Computed values

Crystal, Space group, Functional, Remark, net magnetic moment μ [μB per atom]
Cu₂Ti₂O₅, "C2/m, no. 12", HSE06 hybrid DFT, -, 0.00
MgCo₂Cl₆, "Pnnm, no. 58", r2SCAN+U+rVV10, -, 0.00
HfSiTe, "P4/nmm, no. 129", r2SCAN meta-GGA, -, 0.00
RbSm(CO3)2, C2/c, r2SCAN+rVV10, 4f moments left out, 0.00
LiPt, "Pm3̄m, no. 221", r2SCAN meta-GGA, -, 0.00
ordered K₁.₅Na₀.₅RuO₄, "P3̄m1, no. 164", r2SCAN meta-GGA, -, 0.00
HgTiI₃, "P6̄c2, no. 188", r2SCAN+rVV10, -, 0.00
B₂SO₆, "P6/mcc, no. 192", PBE0, -, 0.00
Cs₆PtI, "Fm3̄m, no. 225", r2SCAN meta-GGA, -, 0.00
NaC₂O₂, "Immm, no. 71", HSE06 hybrid DFT, -, 0.00
Cs₂CdFeO₄, "I4̄, no. 82", r2SCAN+U, -, 0.00
LaRuP, "P4/nmm, no. 129", DFT (PBE), -, 0.00
Co2FeInSe4, I212121, DFT (PBE), -, 0.00
monoclinic Cu₂SiS₃, -, r2SCAN meta-GGA, -, 0.00
K₄Au₂O, "P6̄2m, no. 189", r2SCAN meta-GGA, -, 0.00
UNpWB₆, "P6mm, no. 183", r2SCAN meta-GGA, -, 0.00
Hf8B3Te6, R-3m, r2SCAN+rVV10, the magnetic order is undecided, 0.10
ScHfFe₃Ir, "P6₃mc, no. 186", DFT (PBE), -, 0.00
FeN3O3Cl, P63mc, r2SCAN+rVV10, -, 0.00
BaFe₄S₅, "C2/m, no. 12", r2SCAN meta-GGA, -, 0.00
La₃AgNiO₆, "R3̄c, no. 167", r2SCAN meta-GGA, -, 0.00
Be₂AlF₇, "R3̄, no. 148", r2SCAN meta-GGA, -, 0.00
MgV2O6, C2/m, DFT (PBE), -, 0.00
Li₂MgF₄, "P4₁22, no. 91", r2SCAN meta-GGA, -, 0.00